First-principles data

According to r2SCAN meta-GGA, BaPt2O5 [P-6m2] has a crystallographic density Dx of 8.85 g cm⁻³, a formation energy with respect to competing phases of 34 meV/atom and a cohesive energy of 4.74 eV atom⁻¹. According to r²SCAN+rVV10, VNi3P3 [#31] has a net magnetic moment μ of 0.00 μB/atom. At the r²SCAN+rVV10 level, the (010) surface plane of cobaltous bromide (CoBr2) [#58] shows a specific surface energy of 0.58 J m⁻². At the r²SCAN+rVV10 level, CdGaTe2I [#8] shows a bulk modulus K of 24 GPa. In the lab, Sn (gray, Fd-3m) shows a formation enthalpy of -2.1 kJ/mol, or -0.0218 eV/atom (298 K, relative to white Sn). According to r2SCAN meta-GGA, elemental tin (Sn) [#138] has a heat of formation of 0.04 eV atom⁻¹. At the r²SCAN+DMFT at 600 K level, BaCoN [#62] shows a magnetic-ion character at the poorer band edge in DMFT, set to 0 if gapless or if a wide band determines the gap of 0.00 %. According to r2SCAN meta-GGA, Ca2ZrO3 [#6] has a crystallographic density Dx of 4.27 g cm⁻³, a formation energy with respect to competing phases of 49 meV/atom and a D(EF) of 0.10 per eV per atom. According to r2SCAN meta-GGA, BeGe5Sb2 [#115] has a net magnetic moment μ of 0.00 μB/atom. At the derived from DFT (r²SCAN) level, YSc2N3 [P-3m1] shows an energy gap Eg of the r²SCAN calculation used as input to G₀W₀ of 0.34 eV. At the r2SCAN meta-GGA level, CaIrTe3 [#63] (non-spin-polarized) shows a heat of formation of -0.76 eV atom⁻¹. At the r²SCAN+rVV10 level, MgZrN2 [#166] shows a net magnetic moment μ of 0.00 μB/atom. At the r2SCAN meta-GGA level, Sr3PtTe4 [#31] shows a heat of formation of -1.58 eV atom⁻¹.